Compound, System, Theory, Remark, Result
bare TiN(100), "one impact of a neutral 50 eV Ar atom, incident at 55° from the normal, on a line that passes 1.00 Å from N at the top and 0.68 Å from Ti 0.2 Å below the top, slab at 0 K, depths below the host's highest atom, negative above it", r²SCAN molecular dynamics, "one trajectory, not a mean", potential energy change at 135 fs 9.42 eV; potential energy change at 344.4 fs 6.10 eV
uncovered W(100) substrate, "one impact of a neutral 25 eV He atom, target at 0 K, bombarded at normal incidence, line of incidence 1.86 and 1.91 Å from two W atoms in the top surface plane, depth zero at the highest host atom, negative on the vacuum side", r²SCAN molecular dynamics, "one trajectory, not a mean", potential energy change at 12.3 fs 12.23 eV; potential energy change at 14.8 fs 7.79 eV; potential energy change at 38.7 fs 22.33 eV; potential energy change at 49.2 fs 12.45 eV; potential energy change at 91.6 fs 15.67 eV; potential energy change at 149.1 fs 14.43 eV